DFT results

W (bcc) sigma-5 (210)[001] symmetric tilt boundary containing Zn, W substitutional site, 1.0 Å off the boundary plane, 1 solute/0.90 nm² by r²SCAN (remark: this method missed its lab check) → segregation energy relative to a substitutional site in bulk W (negative = favorable segregation) -0.70 eV